Formula & Space group & System & Method & Remark & Result \\
\hline
Cs4HClBr2 & P2/m & - & HSE06 & - & length of lattice vector a 8.662 angstrom; unit-cell parameter b 5.003 angstrom; unit cell dimension c 8.698 angstrom \\
Ba2CaAl2P4 & C2/m & - & DD-r²SCANH & - & calculated maximum bandgap in the neighbourhood of the Fermi energy 1.304 eV; calculated ε(lowest unoccupied) − ε(highest occupied) 1.304 eV \\
CsKCd2SbAs & P1 & - & HSE06 & - & calculated energy gap 0.61 eV \\
Sr2Pt3Al4Ge & P-4m2 & Ga at the Ge position, substituted fraction x = 1/4 & MS-PBEl & - & DOS within ~0.4 eV of EF 0.470 states/eV per atom \\
NiCu5Al6 & Cmmm & - & PBEsol & - & DOS within ~0.4 eV of EF 0.224 states/eV per atom \\
ScPb & Pnma & - & PBEsol & - & volume 24.5 Å^3/atom \\
Bi2CuO4 & I4/mmm & (100) surface, 7.8 Å film & SevenNet-0 (machine-learned potential) & - & surface energy 0.52 J/m2 \\
Hf2Rh6C & Fm-3m & (111) surface, 4.6 Å film & HSE06 & - & calculated energy gap 0.00 eV \\
AlGaSeSTe & Cc & - & WC & - & Voigt–Reuss–Hill shear modulus 18.03 GPa; Young's modulus E in the Hill approximation 43.75 GPa; frequency of the highest optical mode at Γ in the computed cell 411.2 cm-1; optical transition energy (median) 4.966 eV; formation energy referenced to the Cc phases of Ga2SeSTe and Al2SeSTe 8.878 meV atom⁻¹; Poisson's ratio νH in the Hill approximation 0.213 \\
ZrTa3Al2C2 & P3m1 & neutral Al self-interstitial, pure-element reservoirs, 32-atom supercell & HSE06 & doubtful: it includes the strain energy of another functional's geometry & formation energy 1.42 eV \\
Ir2NiGa & Fm-3m & Mn at the Ir position, substituted fraction x = 1/16 & PBEsol & - & ΔE_sub -0.30 eV \\
K3CaHP2O8 & C2/m & - & HSE06 & - & calculated maximum bandgap in the neighbourhood of the Fermi energy 6.794 eV; calculated ε(lowest unoccupied) − ε(highest occupied) 6.794 eV \\
BaAl2Ge2(100) surface & I4/mmm & film thickness 6.4 Å & vdW-DF2 & doubtful & DOS within ~0.2 eV of EF 0.431 states/eV per atom \\
L12 MnPd3 & - & - & MACE-MPA-0 (machine-learned potential) & - & formation energy -0.26 eV/atom \\
Ba5Nb4O15 & P-3m1 & Ag substituting for Nb (6-fold site), 1 in 4 & r²SCAN+rVV10 & - & ΔE_sub 12.61 eV \\
KCuO & I4/mmm & Tl substituting for K, 1 in 12 & r2SCAN & - & ΔE_sub 1.54 eV \\